Calculated properties

At the transition-state theory on r2SCAN+rVV10 level, trimethylgallium adsorbed on a full inhibitor layer of butanethiol (bound by BuSH + OH* → C4H9S* + H2O; 3.3 per nm²), less one molecule per cell, on amorphous HfO2 with 6.7 OH per nm² (1.19 nm² cell) (remark: not checked against measurements; one patch of a glass that a learned potential made; with estimated vibrations) shows a Arrhenius activation energy of molecular desorption (250 °C) of 0.97 eV, a log10 of the prefactor of molecular desorption in s⁻¹ (250 °C) of 19.1, a log10 of the rate constant of molecular desorption in s⁻¹ (150 °C) of 7.6, a log10 of the rate constant of molecular desorption in s⁻¹ (250 °C) of 9.8 and a log10 of the rate constant of molecular desorption in s⁻¹ (350 °C) of 11.3.